[PET-OMAD-S (machine-learned potential)] AlCuRu(1 1 0) slab (space group F4̄3m), 7.9 Å thick: surface energy = 1.63 J/m^2